We ran DFT-PBEsol on AgAsKRb (P21/m) (remark: doubtful) and found that its mean electronic relative permittivity is 7.022 and its long-wavelength refractive index (mean over directions) is 2.650.

We ran DFT-PBEsol on MgZn3Se2STe (Pm) (remark: doubtful) and found that its mean electronic relative permittivity is 6.841 and its long-wavelength refractive index (mean over directions) is 2.615.

We ran r2SCAN+D3(BJ)-ATM on InGaV2O8 (C2/m) and found that its mean electronic relative permittivity is 4.020 and its long-wavelength refractive index (mean over directions) is 2.005.

We ran DFT-PBEsol on N6Si3Y2 (C2/m) and found that its mean electronic relative permittivity is 5.772 and its long-wavelength refractive index (mean over directions) is 2.402.

We ran DFT-PBEsol on Mg2ZnCdPt2O8 (Imm2) (+1% uniaxial strain along [010], other dimensions held) (remark: doubtful) and found that its mean electronic relative permittivity is 5.412 and its long-wavelength refractive index (mean over directions) is 2.326.

When CsK2H6N3 (Cm) is calculated with DFT-PBEsol, the mean electronic relative permittivity is 2.836 and the long-wavelength refractive index (mean over directions) is 1.684.

We ran DFT-PBEsol on CsRbLiBi (P21/m) (remark: doubtful) and found that its mean electronic relative permittivity is 7.532 and its long-wavelength refractive index (mean over directions) is 2.744.

When CsBe4P3 (P4/mmm) is calculated with DFT (LDA) (remark: doubtful), the mean electronic relative permittivity is 8.419 and the long-wavelength refractive index (mean over directions) is 2.902.

We ran GAM on KCdCl2Br (P4/mmm) and found that its mean electronic relative permittivity is 3.155, its long-wavelength refractive index (mean over directions) is 1.776 and its birefringence (extraordinary less ordinary index) is 0.070.

We ran DFT (r2SCAN) on Na2Rb2Se4Ti (C222) and found that its mean electronic relative permittivity is 3.444 and its long-wavelength refractive index (mean over directions) is 1.856.

We ran DFT-PBEsol on BeCl3Rb (Cmc21) and found that its mean electronic relative permittivity is 2.557 and its long-wavelength refractive index (mean over directions) is 1.599.

When Li2YSbSe4 (P2/m) is calculated with DFT (r2SCAN), the mean electronic relative permittivity is 8.554 and the long-wavelength refractive index (mean over directions) is 2.925.

When Li2LaScTe4 (P2/m) is calculated with DFT (r2SCAN) (remark: doubtful), the mean electronic relative permittivity is 8.019 and the long-wavelength refractive index (mean over directions) is 2.832.

When BrI3Rb2Sn (Immm) (on the lattice of Cs2SnBrI3) is calculated with DFT-PBEsol (remark: doubtful), the mean electronic relative permittivity is 5.663 and the long-wavelength refractive index (mean over directions) is 2.380.

We ran DFT-PBEsol on magnesium gallium selenide (Fd-3m) (remark: doubtful) and found that its mean electronic relative permittivity is 9.128 and its long-wavelength refractive index (mean over directions) is 3.021.

When BeCd4S2Se3 (R3m) is calculated with DFT-PBEsol (remark: doubtful), the mean electronic relative permittivity is 7.135 and the long-wavelength refractive index (mean over directions) is 2.671.

When Al2CaTe4 (Cccm) is calculated with DFT-PBEsol, the mean electronic relative permittivity is 8.671 and the long-wavelength refractive index (mean over directions) is 2.945.

We ran GAM on SSe2TeZn4 (I-4) and found that its mean electronic relative permittivity is 6.688 and its long-wavelength refractive index (mean over directions) is 2.586.

We ran r2SCAN+D3(BJ)-ATM on AgSe2Y (P-421m) and found that its mean electronic relative permittivity is 7.913 and its long-wavelength refractive index (mean over directions) is 2.813.

We ran DFT-PBEsol on O5Ra3SSr3 (Cm) and found that its mean electronic relative permittivity is 4.420 and its long-wavelength refractive index (mean over directions) is 2.102.

When beta-Al2TiO5 (Cmcm) (-1.2% uniaxial strain along [010]) is calculated with r2SCAN+D3(BJ)-ATM, the mean electronic relative permittivity is 3.849 and the long-wavelength refractive index (mean over directions) is 1.962. As measured, unstrained Al2TiO5 (Cmcm) has a refractive index of 2.06 (at 589 nm, greatest principal value).

When AlBr6GeRb (P312) is calculated with DFT (r2SCAN), the mean electronic relative permittivity is 3.322, the long-wavelength refractive index (mean over directions) is 1.823 and the birefringence (extraordinary less ordinary index) is -0.247.

When aluminum nitride (Fm-3m) is calculated with AM05, the mean electronic relative permittivity is 5.156, the long-wavelength refractive index (mean over directions) is 2.271 and the birefringence (extraordinary less ordinary index) is 0.000. Experimentally, AlN (P63mc) has an electronic permittivity of 4.6. Experimentally, AlN (wurtzite, P63mc) has a refractive index of 2.1 (at 555 nm, 300 K).

We ran DFT-PBEsol on Ca3MgAsSe2Cl (Immm) and found that its mean electronic relative permittivity is 6.606 and its long-wavelength refractive index (mean over directions) is 2.570.

We ran DFT (r2SCAN) on Hg2S2Se2Si (P1) and found that its mean electronic relative permittivity is 7.527 and its long-wavelength refractive index (mean over directions) is 2.744.

We ran DFT (r2SCAN) on Fr2I6KLu (Fm-3m) and found that its mean electronic relative permittivity is 3.152, its long-wavelength refractive index (mean over directions) is 1.775 and its birefringence (extraordinary less ordinary index) is 0.000.

We ran AK13 on GaGeKS4 (I-4) and found that its mean electronic relative permittivity is 3.954, its long-wavelength refractive index (mean over directions) is 1.989 and its birefringence (extraordinary less ordinary index) is -0.065.

We ran DFT-PBEsol on SrCaMgPBi (Cmc21) (remark: doubtful) and found that its mean electronic relative permittivity is 10.62 and its long-wavelength refractive index (mean over directions) is 3.260.

When antimony pentoxide (Fdd2) (+2% biaxial strain in the (001) plane, other dimensions held) is calculated with DFT-PBEsol (remark: doubtful), the mean electronic relative permittivity is 4.673 and the long-wavelength refractive index (mean over directions) is 2.162. Experiment gives unstrained Sb2O5 (phase not stated) a refractive index of 2 (mean index).

We ran DFT-PBEsol on Ca3S5Se3Zn5 (P3m1) (remark: doubtful) and found that its mean electronic relative permittivity is 5.668 and its long-wavelength refractive index (mean over directions) is 2.381.

When AsN2O2Sb (P1) is calculated with r2SCAN+D4, the mean electronic relative permittivity is 3.859 and the long-wavelength refractive index (mean over directions) is 1.964.

We ran r2SCAN+D3(BJ) on F3KNaRb (Imm2) and found that its mean electronic relative permittivity is 1.914 and its long-wavelength refractive index (mean over directions) is 1.384.